DFT results

Within DFT-HSE06, NaLiTiTeO6 (R3, rhombohedral) is found to have a mixing energy relative to Na2TiTeO6 and Li2TiTeO6 in the R3 structure of 0.644 meV/atom.